Calculated properties

Crystal, Symmetry, Functional, Result
Nb5MoNiCuB6, Cm, r2SCAN, mass per unit volume 7.97 g cm⁻³; energy relative to the most stable decomposition products 54 meV/atom; cohesive energy of the solid 6.61 eV/atom; DOS at EF 0.34 per eV per atom
PaTa2B3O12, P-1, r2SCAN, formation energy -3.01 eV/atom